First-principles data

Crystal & Case & Theory & Remark & Change in the valence band offset (boron phosphide's edge minus the polar layer's) [eV] & Change in the mean electrostatic potential at boron phosphide's atoms relative to the polar layer's [V] \\
\hline
monolayer boron phosphide on a polar monolayer of α-In2Se3-type Ga2S3 & 2×2 on √3×√3 cells, rotated by 30°, the polar layer strained to fit, as the polar layer's dipole switches from away from boron phosphide to toward it & HSE06 on r2SCAN+rVV10 geometries & not checked against measurements & -1.451 & 1.457 \\